Crystal, Space group, System, Theory, Remark, Defect pairing energy (negative when pairing is favourable) [eV]
In7SnAs5Sb, P1, far pair, r2SCAN+rVV10+SOC, doubtful: it includes the strain energy of another functional's geometry, -0.044
Sr2Ca2La4In7Sn, Cm, dopants on nearby sites, optB88-vdW, doubtful: it includes the strain energy of another functional's geometry, 0.059
Ag4In2B2PSe7, P1, distant dopant pair, HSE06, doubtful: it includes the strain energy of another functional's geometry, -0.276
Ga6Al15Si2P19, Cm, close pair, LDA, doubtful: it includes the strain energy of another functional's geometry, -0.634
MoPt7N16, P-1, far pair, CHGNet 0.3.0+D3(BJ) (machine-learned potential), -, -0.030
Be8PO7, Cm, distant dopant pair, PET-OMat-S (machine-learned potential), "doubtful: the cell, or its vacuum, may be too small for this result", -1.496
Ni7PdPt8, Fmmm, dopants on nearby sites, CHGNet 0.3.0 (machine-learned potential), -, -0.051
Cu4Hg2Sn2Te7I, Cm, far pair, r2SCAN+SOC, doubtful: it includes the strain energy of another functional's geometry, -0.160
Sr6Cd4GeP7, Cm, far pair, PET-OMat-S (machine-learned potential), -, 0.366
Li6Nb2PO6, P1, pair arrangement: intermediate, r2SCAN, doubtful, -0.402
Cs6Pt3CP5, P1, far pair, r2SCAN, -, -0.045
Hf3Zr13W2P18, C2, dopants on nearby sites, PET-OMat-S (machine-learned potential), -, 0.180
Al21Si2P10As9, P1, dopants on nearby sites, r2SCAN-L, doubtful: it includes the strain energy of another functional's geometry, -0.460
In2Ga5GeP2As6, P1, dopants on nearby sites, HSE06, doubtful: it includes the strain energy of another functional's geometry, -0.166
Pb6SbSnS8, P1, dopants on nearby sites, HSE06, doubtful: it includes the strain energy of another functional's geometry, -0.019
Ti7FeIn4N4, P-6m2, distant dopant pair, PET-OMat-S (machine-learned potential), -, 0.009
Mg5PbNb2Ir8, Cmmm, pair arrangement: intermediate, LDA, doubtful: it includes the strain energy of another functional's geometry, 0.575
BGe5N8, P1, close pair, PBEsol+D3, doubtful: it includes the strain energy of another functional's geometry, 0.257
VIn15, C2, distant dopant pair, PBEsol, "doubtful: the cell, or its vacuum, may be too small for this result", -0.162
ScAg5O9, P1, distant dopant pair, r2SCAN, -, -0.156
W2Ni5Pt, P-4m2, distant dopant pair, EAM (force field), -, 0.018
Pb8Sn4S9BrSe2, Cm, distant dopant pair, LDA, doubtful: a label or description may not fit the structure that was computed, 0.235
Ru4SeCl9Br2, P1, pair arrangement: intermediate, MACE-MPA-0 (machine-learned potential), doubtful: it includes the strain energy of another functional's geometry, -0.149
Rh6Sn6SbS5, P1, close pair, PBEsol, -, -0.244
Ba3AlSb2SO8, P-1, dopants on nearby sites, r2SCAN+SOC, doubtful: it includes the strain energy of another functional's geometry, -0.745
Ag2In9Pb, P1, pair arrangement: intermediate, r2SCAN, "doubtful: the k-mesh, or the interpolation on it, may be too coarse", -0.110
Gd6AsO8, Cm, dopants on nearby sites, PET-OMat-S (machine-learned potential), "doubtful: the cells may differ in a second way, such as a distortion that only some of them made, so their differences needn't come from the stated change", -6.136
Gd2Nb2PO7, P1, middle pair, PBEsol+U, doubtful: it includes the strain energy of another functional's geometry, -3.501
Mg6La3Zn3AsP8, P321, distant dopant pair, MACE-MPA-0 (machine-learned potential), "doubtful: the cell, or its vacuum, may be too small for this result", -0.010
Ta9Re2Si16, C2, pair arrangement: intermediate, vdW-DF2, doubtful: it includes the strain energy of another functional's geometry, -0.897
Ag11AuSn4, Pm, dopants on nearby sites, SevenNet-0 (machine-learned potential), -, 0.012
B24C5As, Cm, distant dopant pair, r2SCAN, -, -0.475